Calculated properties

CrB-type ScSi
functional: r2SCAN+SOC
density of electronic states g(E) within roughly 0.2 eV on either side of the Fermi level: 0.485 states/eV per atom
average Fermi velocity: 4.608 10⁵ m/s

HfS₄Se₂V₂ (space group P3̄m1, no. 164), at the lattice parameters of TiV₂S₄Se₂
functional: vdW-DF2
density of electronic states g(E) within roughly 0.2 eV on either side of the Fermi level: 0.411 states/eV per atom
spin polarization P close to the Fermi level: 82.28 %
maximum local spin moment: 1.153 μB

MoS₄Sn (space group Cm, no. 8), biaxial ε∥ = +3%, (100) plane
functional: HSE06 hybrid DFT
density of electronic states g(E) within roughly 0.2 eV on either side of the Fermi level: 0.246 states/eV per atom

Cd₂Ti (space group P6/mmm, no. 191)
functional: optB88-vdW
density of electronic states g(E) within roughly 0.2 eV on either side of the Fermi level: 1.039 states/eV per atom
average Fermi velocity: 2.679 10⁵ m/s
maximum local spin moment: 0.003 μB